crystal  symmetry  method  unscreened plasma energy of the conduction electrons [eV]  minimum Drude plasma frequency over polarization directions [eV]  energy of the lowest plasmon mode [eV]  interband transition threshold [eV]  transparency bandwidth above the plasmon resonance [eV]  solar absorptivity of the opaque material [%]
orthorhombic strontium gold oxide SrAuO2  Pmma  r²SCAN  4.27  0.40  4.23  1.88  0.00  60